hydroxylated α-cristobalite SiO2(101) (single silanols, 4.9 OH/nm²), reaction O-SiH3* + MeNH2 → O-SiH2(NHMe)* + H2 (co-reactant's ligand exchange; following O-H* + SiH3(NiPr2) → O-SiH3* + HNiPr2; the grafted Si is bonded to one O of the surface), lateral cell size 1.63 nm² / transition-state theory on RPBE//r²SCAN+rVV10 (remark: r2SCAN+rVV10 missed its lab check on barriers; a higher saddle may lie on the way) / log10 of the reaction rate per free site (s⁻¹) from the gas phase at 1 Torr and 100 °C: -13.3 / log10 of the reaction rate per free site (s⁻¹) from the gas phase at 1 Torr and 200 °C: -10.6 / log10 of the reaction rate per free site (s⁻¹) from the gas phase at 1 Torr and 300 °C: -8.9 / log10 of the reaction rate per free site (s⁻¹) from the gas phase at 1 Torr and 400 °C: -7.7 / log10(k/s⁻¹) from the adsorbed state at 100 °C: -6.0 / log10(k/s⁻¹) from the adsorbed state at 200 °C: -2.6
Ge(111) surface with H termination, reaction SiH3CH3(g) + H* → SiH2CH3* + H2(g) (exchange with a surface group; the two bonds swap partners) at a surface Ge atom, lateral cell area of 1.25 nm² / transition-state theory on HSE06-D3(BJ)//r²SCAN+rVV10 (remark: not checked against measurements) / log10 of the reaction rate per free site in s⁻¹ from the gas at 1 Torr and 300 °C: -15.1 / log10 of the reaction rate per free site in s⁻¹ from the gas at 1 Torr and 400 °C: -12.4 / log10 of the reaction rate per free site in s⁻¹ from the gas at 1 Torr and 500 °C: -10.4 / log10(k/s⁻¹) from the adsorbed state at 300 °C: -7.5 / log10(k/s⁻¹) from the adsorbed state at 400 °C: -4.6 / log10(k/s⁻¹) from the adsorbed state at 500 °C: -2.5
Si(100)-(2×1), with one Cl on each dimer atom, etch step FNO(g) → F (held as an anion, near the surface but with no covalent bond to it) + NO (near the surface, with no covalent bond to it), with none of the surface's bonds parted, where the NO is held as a cation (the first reaction of FNO near the Si-Si back bond of (*Si)2(*SiCl)SiCl), 1.18 nm² cell / transition-state theory on HSE06-D3(BJ)//r²SCAN+rVV10 with a CCSD(T) cluster correction (remark: r2SCAN+rVV10 missed its lab check on barriers; a lower path may exist; another bond may react more easily; the saddle may be that of another motion) / log10 of the reaction rate per free site in s⁻¹ from the gas phase at 1 Torr and 25 °C: 1.0 / log10 of the reaction rate per free site in s⁻¹ from the gas phase at 1 Torr and 250 °C: 1.3 / log10 of the reaction rate per free site in s⁻¹ from the gas phase at 1 Torr and 600 °C: 1.7
(0001) face of β-Si3N4 bearing 6.0 NH2 and 6.0 NH per 100 Å², reaction N-H* + GeH4 → N-GeH3* + H2 (first ligand exchange), lateral cell size 1.50 nm² / transition-state theory on rev-vdW-DF2//r²SCAN+rVV10 (remark: r2SCAN+rVV10 missed its lab check on barriers) / log10 of the reaction rate per free site (s⁻¹) from the gas phase at 1 Torr and 100 °C: -19.6 / log10 of the reaction rate per free site (s⁻¹) from the gas phase at 1 Torr and 200 °C: -15.0 / log10 of the reaction rate per free site (s⁻¹) from the gas phase at 1 Torr and 300 °C: -12.0 / log10 of the reaction rate per free site (s⁻¹) from the gas phase at 1 Torr and 400 °C: -9.8 / log10(k/s⁻¹) from the adsorbed state at 100 °C: -12.0 / log10(k/s⁻¹) from the adsorbed state at 200 °C: -7.0
(2×1) Si0.5Ge0.5(100) with one hydrogen atom chemisorbed on each atom of the surface dimers, etch step (*Ge)(*Si)(*SiH)GeH + H2O(g) → (*Ge)(*SiH)GeH(OH) + *SiH (H2O breaking the Ge-Si back bond), reactive Ge (initial bond lengths to H, Si, Si, Ge of 1.54, 2.40, 2.46, 2.44 Å), scission of the 2.40 Å bond, 1.22 nm² supercell / transition-state theory on r²SCAN+rVV10 (remark: this method missed its lab check on barriers; one random arrangement of the alloy) / log10 of the reaction rate per free site in s⁻¹ from the gas phase at 1 Torr and 25 °C: -24.1 / log10 of the reaction rate per free site in s⁻¹ from the gas phase at 1 Torr and 250 °C: -12.8 / log10 of the reaction rate per free site in s⁻¹ from the gas phase at 1 Torr and 600 °C: -6.6 / log10(k/s⁻¹) for barrier crossing from the adsorbed state at 25 °C: -18.7 / log10(k/s⁻¹) for barrier crossing from the adsorbed state at 250 °C: -6.0